First-principles data

InGaZnO4 in a low-density amorphous state at 5.24 g/cm³, Ga atom (bonded to 4 O at 1.81 to 1.90 Å), defect-free, quenched sample 1 by LAK on r2SCAN geometries (remark: such values missed their lab check; a learned potential made the glass) => quadrupole coupling C_Q of ⁷¹Ga 29.0 MHz
amorphous Ga2O3 (a-Ga2O3), Ga atom (bonded to 6 O at 1.82 to 2.32 Å), defect-free, quenched sample 1 by r2SCAN with semicore states (remark: such values missed their lab check; a learned potential made the glass) => quadrupole coupling C_Q of ⁷¹Ga -25.6 MHz